First-principles data

crystal; symmetry; case; method; remark; result
gas-phase electron-impact dissociative ionization CHClBrI + e⁻ → H⁺ + CClBrI + 2e⁻; -; -; B2GP-PLYP-D3(BJ)//ωB97X-D3(BJ); this method's mean absolute error is over its lab check's limit; thermochemical threshold energy at 0 K 17.41 eV
tantalum arsenide (TaAs); I4₁md, no. 109; free-standing wire, 0.6 nm across and running along [110],, 8 atoms per repeat, as Ta4As4; r2SCAN meta-GGA; partly reconstructed from the ideal cut; "mean change in bond length on relaxing from the ideal cut 4.1 %; largest distance between nuclei across the wire 4.5 Å"
isolated neutral Mn–Zr diatomic system; -; lowest electronic state found, relative to the separate atoms; scalar-relativistic MP2; "not checked against measurements; less sure, as one determinant describes the pair poorly; far from CCSD(T), as second order isn't enough"; "interaction energy (1.3 Å apart) 11.62 eV; interaction energy (1.4 Å apart) 1.011 eV; interaction energy (1.5 Å apart) -4.705 eV; interaction energy (1.6 Å apart) -5.423 eV; interaction energy (1.8 Å apart) 2.002 eV"
the gas-phase reaction MoCl5 + SiH3NHSiH3 → Mo(N(SiH3)2)Cl4 + HCl; -; "second reactant: a molecular model of an imide bridge; surface modeled: silicon nitride"; ωB97M-V//ωB97X-D3(BJ) (ωB97X-V for some structures); -; "Eckart tunneling factor at the highest transition state (100 °C) 1.7; Eckart tunneling factor at the highest transition state (200 °C) 1.4; Eckart tunneling factor at the highest transition state (300 °C) 1.3; Eckart tunneling factor at the highest transition state (400 °C) 1.2"
an antiparallel bilayer of HfS2 on H-MoTe2 sliding from AbA BaC to AbA CbA stacking; -; sites lettered from the bottom, anions in capitals, strained to a common lattice; optB86b-vdW; "not checked against measurements; rough, as the gap is nearly or fully closed"; "change in the electrostatic potential step (vacuum above minus below) -30.1 mV; switchable 2D polarization (half the magnitude of the change in the vertical dipole per area) 0.133 pC/m"
amorphous Si₃N₄ with surface densities of 4.3 NH₂ and 4.3 NH per nm²; -; "reaction MoO2Br2 → MoO2Br2* (in which the surface's Si-N bond parts) at a full inhibitor layer of acetic acid (bound by AcOH + NH2* → C2H3O2* + NH3; 4.3 per nm²), less one molecule per cell,, 1.16 nm² cell, gas at 10 Pa"; transition-state theory on HSE06-D3(BJ)//r2SCAN+rVV10; "not checked against measurements; its edge-sharing tetrahedra may be unusually reactive; one patch of a glass that a learned potential made; the slab has a lower form; with estimated vibrations"; log10 of the rate constant of the reaction from the adsorbed state in s⁻¹ (400 °C) 3.7
isolated neutral N–Mg diatomic system; -; lowest electronic state found, head-on collision, by centre-of-mass energy; scalar-relativistic CCSD(T); "not checked against measurements; less sure, as one determinant describes the pair poorly"; distance of closest approach (at 10 eV) 1.224 Å
amorphous SiO₂ structure of typical density obtained via bond-switching moves; -; reaction Si-O + H2O → Si-OH + H-O of one molecule with one Si-O bond, at one 1.63 Å bond picked for a low transition state, with the attacked Si bonded to 4 O, and the leaving O to 2 Si at an angle of 130° to the bond, at the transition state; r2SCAN+rVV10; the glass is a bond-switching model; "Bader charge of the attacked Si 3.27 e; Bader charge of the leaving O -1.55 e; Bader charge of the molecule's O -1.43 e; Bader charge of the transferred H 0.67 e"
corundum (alumina); -; H in an interstitial position adjacent to O-site F (Hᵢ–F_O), charge -2, C1 symmetry, local vibrational mode: the highest of 3, an asymmetric Al-H-Al stretch; r2SCAN meta-GGA; -; "share of the mode's kinetic energy (on the defect's H) 0.98; angle of the motion from the c axis (for the defect's H) 4 degrees"
a-InGaZnO (In:Ga:Zn = 3:1:2); -; "O vacancy (charge +1; the missing O was bonded to 4 In; nearest metals In at 1.9 Å, In at 2.2 Å, In at 2.3 Å, In at 2.4 Å and Ga at 3.4 Å)"; LAK on r2SCAN geometries; "not checked against measurements; a learned potential made the glass; it may ionize in a larger cell"; "standard deviation of the whole ESR pattern from In, Ga and H hyperfine splittings 281.1 mT; standard deviation of the whole ESR pattern from In, Ga and H hyperfine splittings (without the nucleus that adds most) 27.3 mT; participation ratio of the spin (as a share of a cell of about 170 atoms) 0.048"
isolated neutral Nb–Tc diatomic system; -; lowest electronic state found, relative to the separate atoms; scalar-relativistic Hartree-Fock; not checked against measurements; "interaction energy (0.7 Å apart) 866.1 eV; interaction energy (0.8 Å apart) 520.6 eV; interaction energy (0.9 Å apart) 308.1 eV; interaction energy (1 Å apart) 182.5 eV; interaction energy (1.1 Å apart) 108.9 eV; interaction energy (1.2 Å apart) 65.09 eV"
gas-phase reaction Ir(allyl)(C2H4)2 + NH3 → Ir(NH2)(C2H4)2 + propene; -; -; PBE0-D3(BJ); not checked against measurements; "reaction enthalpy at 298 K 109.3 kJ/mol; reaction entropy at 298 K and 1 bar 45 J/(mol K)"
hydroxylated monoclinic HfO2(-111), with 2.3 terminal OH and 2.3 bridging OH per nm²; -; "N atom (in C4H12NSi; bonded to 2 C and Si, and to Hf of the surface) of the adsorbed product of the step O-H* + SiMe2(NMe2)2 → O-SiMe2(NMe2)* + HNMe2, coverage 0.76 per nm²"; PBEsol ΔSCF on r2SCAN+rVV10 geometries; "its lab check passed, but had no case like this; the product may have lower forms"; core-level N 1s binding energy (from the vacuum level of the adsorbate-free surface, calibrated to one measured line) 404.10 eV
Zr-doped rutile TiO₂ (2 Zr replacing Ti in 8 formula units); -; one quasi-random cell, stress-free, space group P1, the ideal rutile cell's axes a ≤ b, single domain at 0 K and fixed strain; r2SCAN+rVV10 with PBEsol's Born charges and ε∞; "this method missed its lab check; seems to include a switch that may be irreversible; the cell is polar, so this may be a frozen ferroelectric's response; undoped rutile TiO2 comes out much too soft"; "permittivity between fields of ±1 MV/cm (along b) 269; polarization induced by 1 MV/cm (along b, in the stiffer sense) 10.15 μC/cm²; energy density stored at 1 MV/cm (along b, in the stiffer sense) 4.72 J/cm³; polarization induced by 1 MV/cm (along b, in the softer sense) 37.33 μC/cm²; energy density stored at 1 MV/cm (along b, in the softer sense) 4.86 J/cm³"
entrance-channel complex of the gas-phase RhCl₃ + H → RhCl₂ + HCl abstraction; -; doublet; ωB97X-D3(BJ); -; "Rh-H distance (additional bond between the two reactants) 1.48 Å; Rh-H Mayer bond order (additional bond between the two reactants) 0.91; total Hirshfeld charge on the first reactant's atoms -0.03 e; net spin population on the first reactant's atoms 1.02"
gaseous Ru(CO)3(CNMe)⁻; -; doublet, anion of: tricarbonyl(methyl isocyanide)ruthenium; ωB97X-D3(BJ); -; "Hirshfeld charge on the Ru atom 0.07 e; least positive Hirshfeld charge on one carbonyl ligand -0.28 e; most positive Hirshfeld charge on one carbonyl ligand -0.26 e; Hirshfeld charge on the methyl isocyanide ligand -0.27 e; Hirshfeld spin population on the Ru atom 0.29; lowest Hirshfeld spin population on one carbonyl ligand 0.11"
Gd,Ga-codoped polar orthorhombic (Pca2_1) ZrO₂ with Gd on 3.12% and Ga on 3.12% of the cation sites and compensating vacancies on 1.56% of the O sites; -; stress-free, one quasi-random Zr30GdGaO63 cell, single domain, axis 1 the long one and 3 along the polarization as counted from fluorite; HSE06 hybrid DFT; not checked against measurements; "elastic constant C44 77 GPa; elastic constant C55 66 GPa; elastic constant C66 105 GPa"
gas-phase dissociation Ru(C4H6)(CO)3⁺ → Ru(CO)3⁺ + 1,3-C4H6; -; ligand: butadiene; ωB97M-V//ωB97X-D3(BJ); not checked against measurements; dissociation energy at 0 K 2.39 eV
amorphous InGaZnO4 of low density (5.24 g/cm³); -; "Ga atom (bonded to 4 O; 3.54 Å from the defect) at interstitial H (charge -1; as a hydroxyl; nearest metals In at 2.6 Å, Zn at 2.6 Å, Ga at 3.0 Å, Ga at 3.0 Å and Ga at 3.1 Å)"; r2SCAN meta-GGA; "such values missed their lab check; a learned potential made the glass; metals trap two of the electrons, and in HSE06 such forms are almost never as stable as charge +1"; "quadrupole coupling C_Q of ⁷¹Ga -4.3 MHz; field-gradient asymmetry η 0.50"
FSG (SiOF) with 7 at.% F (modeled as Si₃₆F₈O₆₈); -; reaction Si-F + HCl → Si-Cl + HF of one molecule with one Si-F bond, at one 1.57 Å bond picked as typical, with the attacked Si bonded to 1 F and 3 O, and the leaving F to 1 Si, at the transition state; r2SCAN+rVV10; the glass is a bond-switching model; "imaginary wavenumber with the rest of the glass held still 465 cm-1; distance from the attacked Si to the leaving F 1.84 Å; distance from the attacked Si to the molecule's Cl 2.35 Å; distance from the molecule's Cl to the transferred H 1.49 Å; distance from the leaving F to the transferred H 1.21 Å"
bare Si(001)-2×1 surface; -; "reaction B2H6(g) → BH3* + BH3* (dissociative adsorption; the two halves go to opposite ends of two neighbouring dimers) at whichever two nearby dimer atoms give the lowest path (bare Si and bare Si), 2.36 nm² cell"; r2SCAN+rVV10; -; "zero-point correction to the activation barrier (from an intermediate) -0.10 eV; zero-point correction to the transition-state energy (relative to the separated reactants) -0.12 eV; zero-point correction to the adsorption energy before reaction 0.01 eV; zero-point correction to the reaction energy (from the separated reactants to the product) -0.11 eV"
an adlayer of NH2 on Mo(111); -; 1.2 nm² cell; RPBE//rev-vdW-DF2; -; "mean formation energy per adsorbate (0.8 per nm², against NH3(g) and H2(g)) -0.77 eV; mean formation energy per adsorbate (3.3 per nm², against NH3(g) and H2(g)) -0.74 eV; mean formation energy per adsorbate (5.8 per nm², against NH3(g) and H2(g)) -0.72 eV; mean formation energy per adsorbate (7.5 per nm², against NH3(g) and H2(g)) -0.66 eV; mean formation energy per adsorbate (9.2 per nm², against NH3(g) and H2(g)) -0.53 eV; mean formation energy per adsorbate (11.6 per nm², against NH3(g) and H2(g)) -0.28 eV"
reaction Al(iPr-amd)I* → AlI* + iPr-amd* on Al/Co-terminated CoAl(110); -; iPr-amd: N,N'-diisopropylacetamidinate; harmonic transition-state theory on rev-vdW-DF2; "this method missed its lab check on barriers; a bond is so stretched that an adsorbate may be little more than its pieces; the program warned about an electronic state; the barrier may be far too high, as the path may not begin at the reactant's lowest pose"; "log10 of the forward rate constant in s⁻¹ (200 °C) -5.5; log10 of the forward rate constant in s⁻¹ (300 °C) -2.7; log10 of the forward rate constant in s⁻¹ (400 °C) -0.7"
the gas-phase dissociative electron attachment e⁻ + Ge(SMe)4 → Ge(SMe)3⁻ + SMe; -; -; B2GP-PLYP-D3(BJ)//ωB97X-D3(BJ); not checked against measurements; thermochemical threshold energy at 0 K 0.53 eV